First-principles data

| formula | space group | theory | result |
|---|---|---|---|
| FeRhIrPd | No. 99 | DFT-r2SCAN | number of electrons in occupied 3d states per Fe atom 6.5; occupied Fe 3d band center relative to the Fermi level -3.70 eV; number of electrons in occupied 4d states per Rh atom 8.2; occupied Rh 4d band center relative to the Fermi level -2.80 eV; number of electrons in occupied 5d states per Ir atom 7.9; occupied Ir 5d band center relative to the Fermi level -3.72 eV |
| Rb5Au2OCl | Immm | r2SCAN+rVV10 | number of electrons in occupied 3p states per Cl atom 5.8; band center ε_3p − E_VBM of occupied Cl states -4.11 eV |
| InSb4F13 | No. 82 | DFT-r2SCAN | number of electrons in occupied 5p states per Sb atom 1.2; band center ε_5p − E_VBM of occupied Sb states -4.41 eV; number of electrons in occupied 2p states per F atom 5.6; band center ε_2p − E_VBM of occupied F states -4.09 eV |
| AuSc6Se5 | No. 12 | DFT-r2SCAN | number of electrons in occupied 5d states per Au atom 9.5; occupied Au 5d band center relative to the Fermi level -5.53 eV; number of electrons in occupied 3d states per Sc atom 1.9; occupied Sc 3d band center relative to the Fermi level -2.92 eV; number of electrons in occupied 4p states per Se atom 4.8; occupied Se 4p band center relative to the Fermi level -4.98 eV |